Computed values

At the PBEsol level, AlCo2Hf (No. 123) shows an electronic density of states near the Fermi level (within about 0.4 eV) of 0.675 states/eV per atom, a spin polarization around the Fermi energy of 4.28 % and a highest spin moment of any atom of 0.187 Bohr magnetons.
At the r²SCAN level, ZrSc2Ba3O9 (No. 164) shows an electronic density of states near the Fermi level (within about 0.4 eV) of 0.803 states/eV per atom.
According to PBEsol, MnPdNi4 (F-43m) (spins tetrahedral) has an electronic density of states near the Fermi level (within about 0.4 eV) of 1.375 states/eV per atom, a highest spin moment of any atom of 3.668 Bohr magnetons and an energy difference ΔE with respect to the FM-initialised solution of 24.78 meV per Mn atom.
At the PBEsol level, Sn3O (No. 155) shows an electronic density of states near the Fermi level (within about 0.4 eV) of 0.410 states/eV per atom.
According to PBEsol, Co8MoW2Ti (No. 156) has an electronic density of states near the Fermi level (within about 0.4 eV) of 1.497 states/eV per atom, a spin polarization around the Fermi energy of -2.54 % and a highest spin moment of any atom of 0.240 Bohr magnetons.
At the PBEsol level, Ni9PtCo2 (No. 123) shows an electronic density of states near the Fermi level (within about 0.4 eV) of 1.397 states/eV per atom, a spin polarization around the Fermi energy of -64.11 % and a highest spin moment of any atom of 1.764 Bohr magnetons.
According to r²SCAN, PdPtCo2 (No. 123) (NM calculation) has an electronic density of states near the Fermi level (within about 0.4 eV) of 2.086 states/eV per atom.
According to r2SCAN+D3(BJ)+SOC, Nb5Ba2O9 (No. 123) (under biaxial strain of +2.25% in the (100) plane) has an electronic density of states near the Fermi level (within about 0.4 eV) of 0.183 states/eV per atom, a ΔE vs. the undeformed cell of 16.76 meV per atom and an average in-plane normal stress (+ tensile, − compressive) of 8.544 GPa.
At the r²SCAN level, ordered Zr0.75Ti0.25CoGe (No. 6) (+2.4% [100] uniaxial strain) shows an electronic density of states near the Fermi level (within about 0.4 eV) of 0.675 states/eV per atom, a ΔE vs. the undeformed cell of 5.238 meV per atom and a uniaxial stress (tension positive) of 4.752 GPa.
At the HISS level, CdLi2Co6Si3 (No. 65) (remark: doubtful: a missing or small moment may come from starting with too little spin, or none) shows an electronic density of states near the Fermi level (within about 0.4 eV) of 0.200 states/eV per atom.
According to WC, Co3Ti2Ge (No. 194) has an electronic density of states near the Fermi level (within about 0.4 eV) of 1.146 states/eV per atom.
At the vdW-DF-cx level, B5AlP5As (No. 156) (+3% [11-20] uniaxial strain) shows an electronic density of states near the Fermi level (within about 0.4 eV) of 0.058 states/eV per atom.
According to r²SCAN, Co2Ru2MoNb (No. 8) ((001) biaxial strain, ε∥ = -1.5%, ε⊥ = 0) has an electronic density of states near the Fermi level (within about 0.4 eV) of 0.970 states/eV per atom.
According to r²SCAN, Pt2MnZr (No. 119) (up-up-down spin configuration) has an electronic density of states near the Fermi level (within about 0.4 eV) of 0.449 states/eV per atom, a spin polarization around the Fermi energy of -6.53 %, a highest spin moment of any atom of 4.022 Bohr magnetons and an energy difference ΔE with respect to the FM-initialised solution of 79.21 meV per Mn atom.
According to PBEsol, Hf6CN5 (No. 12) (-0.8% [010] uniaxial strain) has an electronic density of states near the Fermi level (within about 0.4 eV) of 0.263 states/eV per atom, a ΔE vs. the undeformed cell of 0.959 meV per atom and a uniaxial stress (tension positive) of -3.226 GPa.
At the PBEsol level, NiCo2Ir12 (No. 87) ((001) biaxial strain, ε∥ = +1.6%, ε⊥ = 0) shows an electronic density of states near the Fermi level (within about 0.4 eV) of 1.174 states/eV per atom, a spin polarization around the Fermi energy of -3.08 %, a highest spin moment of any atom of 1.335 Bohr magnetons, a ΔE vs. the undeformed cell of 16.33 meV per atom and an average in-plane normal stress (+ tensile, − compressive) of 11.81 GPa.